Computed values

transition-state theory on r2SCAN+rVV10 (no better than guessing on published processes) predicts that the initial uptake of (cyclopentadienyl)tris(dimethylamido)hafnium after the inhibitor iodoethane (100 Pa; a layer with a one-molecule gap in each cell wherever it stays) on bare Cu(111) versus amorphous HfO2 with 6.7 OH per nm² (precursor at 10 Pa) (remark: this method missed its lab check on sticking probabilities; first steps on ideal surfaces, not a film's selectivity; one patch of a glass that a learned potential made; this approach missed its lab check on selectivity) has a log10 of the uptake rate ratio of Cu(111) to HfO₂ at 350 °C of 1.4.